Simulation summary

With HSE06, we obtain for C$_8$H$_5$F$_6$NO$_4$S$_2$ (Fdd2, No. 43) a computed direct gap E$_g$^dir of 5.36 eV and a computed SOC-corrected band gap of 5.36 eV.

With HSE06, we obtain for ScAsSe (Pnma, No. 62) a computed direct gap E$_g$^dir of 1.07 eV and a computed SOC-corrected band gap of 0.41 eV.

With HSE06, we obtain for C2H5FeN2O3S (C2/c) a computed direct gap E$_g$^dir of 3.40 eV.

With HSE06, we obtain for IrAuS$_2$ (C2/c, No. 15) a computed direct gap E$_g$^dir of 1.58 eV, a computed SOC-corrected band gap of 1.45 eV and a computed minimum direct band gap with spin-orbit coupling of 1.56 eV.

Calculations on CsAgHfS3 (P21/m) with HSE06 yield a computed direct gap E$_g$^dir of 1.89 eV, a computed SOC-corrected band gap of 1.81 eV and a computed minimum direct band gap with spin-orbit coupling of 1.88 eV.

With r2SCAN+U, we obtain for MoTiZrO$_6$ (Pc, No. 7) a computed direct gap E$_g$^dir of 1.15 eV.

Calculations on LiCs$_2$GeCl$_5$ (Cmc2$_1$, No. 36) with HSE06 yield a computed direct gap E$_g$^dir of 4.17 eV and a computed SOC-corrected band gap of 3.79 eV.

With HSE06, we obtain for Ba2CoInO5 (P21) a computed direct gap E$_g$^dir of 3.30 eV.

With HSE06, we obtain for AlAsBr6 (C2/m) a computed direct gap E$_g$^dir of 3.42 eV and a computed SOC-corrected band gap of 3.36 eV.

With r2SCAN+rVV10, we obtain for Sc$_2$Te$_3$ (P2$_1$/m, No. 11) a computed direct gap E$_g$^dir of 0.57 eV and a computed SOC-corrected band gap of 0.19 eV.

Calculations on Sr6La3Cu3Ti3O20 (Cm) with HSE06 yield a computed direct gap E$_g$^dir of 1.74 eV.

With HSE06, we obtain for SnRuMg (Fdd2, No. 43) a computed direct gap E$_g$^dir of 1.11 eV, a computed SOC-corrected band gap of 0.28 eV and a computed minimum direct band gap with spin-orbit coupling of 1.08 eV.